Computed values

| crystal | theory | remark | result |
|---|---|---|---|
| SiClI2_ads → SiClI_ads + I_ads on silicon-terminated TiSi2(111) with the C54 structure | RPBE//rev-vdW-DF2 | - | activation energy (E_a) relative to the adsorbed reactant state 0.05 eV |
| reaction Ti(CH2)* → Ti* + CH2* on Si-terminated TiSi(210) (axes b < c < a) | r2SCAN+rVV10//rev-vdW-DF2 | the same calculation in rev-vdW-DF2 missed its lab check | activation energy (E_a) relative to the adsorbed reactant state 0.51 eV |
| the reaction Al(CH3O)(CH3)2* → Al(CH3)2* + CH3O* on Al-terminated Al3Ta(110) | r2SCAN+rVV10//rev-vdW-DF2 | the same calculation in rev-vdW-DF2 missed its lab check | activation energy (E_a) relative to the adsorbed reactant state 0.83 eV; energy of the activated complex relative to the reactant in the gas phase -1.42 eV |
| reaction Sc(C2H5)Cp2* → ScCp2* + C2H5* on Al/Sc-terminated Al3Sc(111) | optB88-vdW//rev-vdW-DF2 | the same calculation in rev-vdW-DF2 missed its lab check; the saddle has no imaginary mode on a rigid slab | activation energy (E_a) relative to the adsorbed reactant state 0.02 eV |